According to r2SCAN, Pd5TaTe2 (#139) has an energy of formation of -0.44 eV/atom.
According to r2SCAN, Ta8Sc3Tl2C4S14 (#147) has a net moment of 0.00 μB/atom.